Au2 Ca1 Se4 Sn1 (#23) by r2SCAN+rVV10 → bandgap pressure coefficient αP -172 meV/GPa, computed slope of Eg versus the natural logarithm of volume 4.30 eV, computed aV (lowest direct gap) 4.29 eV, modulus of hydrostatic compression 25.0 GPa
As2 O12 S3 (#14) by r2SCAN+rVV10 → bandgap pressure coefficient αP -55.0 meV/GPa, computed slope of Eg versus the natural logarithm of volume 1.11 eV, computed aV (lowest direct gap) 1.15 eV, modulus of hydrostatic compression 20.1 GPa
double perovskite Ba2CoWO6 by r2SCAN+U → bandgap pressure coefficient αP -25.2 meV/GPa, computed slope of Eg versus the natural logarithm of volume 3.57 eV, computed aV (lowest direct gap) 3.13 eV, fractional change in magnetic moment per fractional change in volume -0.01, modulus of hydrostatic compression 141 GPa
Au1 Cs3 F7 (#127) by r2SCAN meta-GGA → bandgap pressure coefficient αP -15.0 meV/GPa, computed slope of Eg versus the natural logarithm of volume 0.37 eV, computed aV (lowest direct gap) 0.49 eV, fractional change in magnetic moment per fractional change in volume 0.02, modulus of hydrostatic compression 24.5 GPa
C7H17EuO11 (#2) by r2SCAN+rVV10 → bandgap pressure coefficient αP 32.3 meV/GPa, computed slope of Eg versus the natural logarithm of volume -0.94 eV, computed aV (lowest direct gap) -0.81 eV, fractional change in magnetic moment per fractional change in volume 0.11, modulus of hydrostatic compression 29.1 GPa
CaZnMn3Si5O15 (P-1) by r2SCAN+U → bandgap pressure coefficient αP -8.7 meV/GPa, computed slope of Eg versus the natural logarithm of volume 0.95 eV, computed aV (lowest direct gap) 1.08 eV, fractional change in magnetic moment per fractional change in volume 0.05, modulus of hydrostatic compression 109 GPa
Mg2 Sb2 Sr1 (#164) by r2SCAN+rVV10 → bandgap pressure coefficient αP -30.2 meV/GPa, computed slope of Eg versus the natural logarithm of volume 1.29 eV, computed aV (lowest direct gap) -1.97 eV, modulus of hydrostatic compression 42.6 GPa
C9H10Br3NO (#2) by r2SCAN+rVV10 → bandgap pressure coefficient αP -1.8 meV/GPa, computed slope of Eg versus the natural logarithm of volume 0.02 eV, computed aV (lowest direct gap) -0.17 eV, modulus of hydrostatic compression 13.5 GPa
Ag1 Bi1 O1 Te1 (#129) by r2SCAN meta-GGA → bandgap pressure coefficient αP 48.6 meV/GPa, computed slope of Eg versus the natural logarithm of volume -3.49 eV, computed aV (lowest direct gap) -3.88 eV, modulus of hydrostatic compression 71.8 GPa
Ba5 Bi3 F1 (#140) by r2SCAN+rVV10 → bandgap pressure coefficient αP -72.6 meV/GPa, computed slope of Eg versus the natural logarithm of volume 2.03 eV, modulus of hydrostatic compression 27.9 GPa
C8H20N6O4S2 (#2) by r2SCAN+rVV10 → bandgap pressure coefficient αP -40.9 meV/GPa, computed slope of Eg versus the natural logarithm of volume 0.68 eV, computed aV (lowest direct gap) 0.93 eV, modulus of hydrostatic compression 16.7 GPa
La4MnOSe6 (P63mc) by r2SCAN meta-GGA → bandgap pressure coefficient αP -36.9 meV/GPa, computed slope of Eg versus the natural logarithm of volume 2.49 eV, computed aV (lowest direct gap) 2.33 eV, fractional change in magnetic moment per fractional change in volume 0.13, modulus of hydrostatic compression 67.5 GPa